Q: What does r²SCAN with half a core hole give for an O atom (of a hydroxyl; neighbours Ga at 1.99 Å (which has 5 O), In at 2.25 Å (6 O), In at 2.28 Å (6 O); H at 1.008 Å; 1.01 Å from the defect) at interstitial H (charge +1; as a hydroxyl; nearest metals In at 2.6 Å, In at 2.6 Å, Ga at 2.6 Å, Ga at 2.7 Å and In at 3.0 Å) in amorphous In-Ga-Zn oxide (In:Ga:Zn = 3:2:1) (1 eV broadening, energy scale calibrated to ZnO's measured peak) (remark: such values missed their lab check; a learned potential made the glass)?
A: The O K-edge XANES onset energy at σ = 0.25 Mb is 533.13 eV, the absorption-weighted mean photon energy ⟨E⟩ at the O K edge from 528 to 548 eV is 540.24 eV, the energy position of peak 1 of 2 in the O K-edge X-ray absorption near-edge structure is 535.4 eV and the E_peak (O K-edge XAS, 2nd of 2 peaks) is 541.1 eV.